r2SCAN+rVV10 run on O1 Te1 Zn2 (P1) finished: heat of formation = -1.0 eV per atom
r2SCAN+U run on La2FeVO6 (P21/c) finished: heat of formation = -3.0 eV per atom
r2SCAN+U run on F3 Ga1 V1 (Imma) finished: heat of formation = -2.4 eV per atom
r2SCAN+U run on Co2 Hf1 O6 Zn1 (R3) finished: heat of formation = -2.0 eV per atom
r2SCAN+rVV10 run on Ga2O2(SeO3) (P-1) finished: heat of formation = -1.6 eV per atom
r²SCAN run on Mo1 N5 Zr3 (Cm) finished: heat of formation = -1.5 eV per atom
r2SCAN+rVV10 run on Ga4 O3 (P21/c) finished: heat of formation = -1.5 eV per atom
r2SCAN+rVV10 run on Hf1 Mo1 Se6 Ta1 (C2) finished: heat of formation = -1.1 eV per atom
r²SCAN run on HfMn2C2 (R-3m) finished: heat of formation = -0.3 eV per atom
r²SCAN run on TaReB (Cmcm) finished: heat of formation = -0.6 eV per atom
r²SCAN run on Li1 N8 Ti4 V3 (R-3m) finished: heat of formation = -1.6 eV per atom
r²SCAN run on Fe3 Ge2 (P-6m2) finished: heat of formation = 0.0 eV per atom
r2SCAN+rVV10 run on Be1 Rh2 S6 Si1 (P21/c), no spin finished: heat of formation = -0.7 eV per atom
rev-vdW-DF2 run on Pd1 S3 Si1 (Pmma) finished: heat of formation = -0.5 eV per atom
r²SCAN run on calcium ferrite (R-3m) finished: heat of formation = -2.1 eV per atom; vs experimental value: CaFe2O4 (Pnma): formation enthalpy = -363.37 kcal/mol (298 K)
r2SCAN+rVV10 run on In5 S4 Sc1 (P2/m), no spin finished: heat of formation = -0.9 eV per atom